DFT results

formula  system  method  remark  NQCC C_Q for ¹⁷O [MHz]
low-density amorphous structure of InGaZnO4 at 4.75 grams per cubic centimetre  O atom (bonded to 2 Ga and 1 Zn at 1.89 to 1.96 Å), pristine, quenched model 5  r2SCAN with semicore states  such values missed their lab check; a learned potential made the glass  3.26